RhLa4Si3 (No. 25) / DFT-r2SCAN / calculated energy gap: 0.00 eV